Simulation summary

Calculations on Cu$_{2}$InAlO$_{4}$ in P-3m1, no. 164 with DFT (r2SCAN) yield a conduction-band effective mass of 0.55 m₀.

Calculations on Lu$_{4}$Ag$_{2}$LiCuS$_{8}$ in Cm, no. 8 with DFT-PBEsol (remark: doubtful) yield a conduction-band effective mass of 0.78 m₀.